First-principles data

Q: What does r2SCAN give for tetragonal Ag4 Al4 Ba1 in P4₂/nmc?
A: The average Bader volume of Ba is 25.9 Å³, the average Bader volume of Ag is 25.7 Å³ and the average Bader volume of Al is 13.7 Å³.

Task: estimate the r2SCAN result for antiperovskite La₃AlC (remark: metallic, and in good metals electrons carry most of the heat).
Answer: bulk modulus divided by modulus of rigidity 1.56, longitudinal elastic wave velocity (v_l) 4.49 km s⁻¹, v_t 2.64 km s⁻¹, Debye velocity 2.93 km s⁻¹, Debye characteristic temperature 285 K and lower limit of lattice thermal conductivity 0.58 W m-1 K-1

Q: What does r2SCAN give for monoclinic Ag1 Bi1 O6 Sr2 in P2₁/c?
A: The electron effective mass m_e* along the b direction is 1.9 m₀, the m_e* (11° from a*) is 5.7 m₀ and the electron effective mass at 11° from the c axis is 7.8 m₀.

Q: What does r2SCAN give for rhombohedral Bi6 O8 S1 in R3̄?
A: The average Bi Bader charge is 1.83 e, the average O Bader charge is -1.24 e and the average S Bader charge is -1.11 e.

Q: What does r2SCAN give for monoclinic Cu12 Ga2 Zn5 in C2/m?
A: The plasma energy is 6.77 eV, the rms band velocity at the Fermi level is 9.42 ×10⁵ m/s, the ρ·λ is 10.5 ×10⁻¹⁶ Ω m², the plasma frequency along the direction where it is lowest is 6.27 eV, the maximum plasma frequency is 7.23 eV and the ρλ along the most favorable axis is 9.60 ×10⁻¹⁶ Ω m².

Q: What does r2SCAN+rVV10 give for MnN2F2 in C2/m?
A: The net spin moment is 1.0 μB/atom.

Task: estimate the r2SCAN+rVV10 result for tetragonal Ga2 S4 Te1 in I4/m.
Answer: modulus of rigidity (G) 26.2 GPa, Young's modulus 60.2 GPa, Poisson ratio (ν) 0.15, calculated density 4.07 g/cm³, bulk modulus 26.3 GPa and A^U 0.66

Task: estimate the r2SCAN result for tetragonal B1 Ca1 Fe2 Si2 in P4/mmm.
Answer: ΔE_f -0.3 eV atom⁻¹

Q: What does r2SCAN give for orthorhombic Mg1 Np1 S5 Sr2 in Cmc2₁?
A: The m*_h,a is 3.9 m₀, the hole effective mass along b is 11 m₀ and the hole eff. mass (c direction) is 15 m₀.

Q: What does HSE06 give for monoclinic Br4 F2 Pa1 Tl2 in C2/m?
A: The largest absolute integrated magnetization in any Pa atomic sphere is 0.76 μB.

Q: What does r2SCAN give for tetragonal Ge3 Sn1 Sr2 Zn4 in P4̄m2?
A: The average Sr Bader charge is 1.39 e, the average Zn Bader charge is 0.03 e, the average Sn Bader charge is -0.33 e and the average Ge Bader charge is -0.86 e.

Task: estimate the r2SCAN+rVV10 result for triclinic C₁₀H₁₃CuN₃O₇ in P1̄.
Answer: main component V_zz of the EFG tensor at Cu -12.7 ×10²¹ V/m², electric field gradient asymmetry η at the copper nucleus 0.15, magnitude of e²qQ/h at the Cu site 67.7 MHz and maximum copper nuclear quadrupole resonance (NQR) frequency 34.0 MHz